compound, space group, case, functional, result
VSbO5, C2/c, random alloy, DFT-r2SCAN, average V–O nearest-neighbor distance 1.92 Å; average Sb–O nearest-neighbor distance 1.98 Å
Mg0.938Cr0.062S, Fm-3m, randomly mixed alloy, DFT-r2SCAN, average Mg–S nearest-neighbor distance 2.60 Å; average Cr–S nearest-neighbor distance 2.58 Å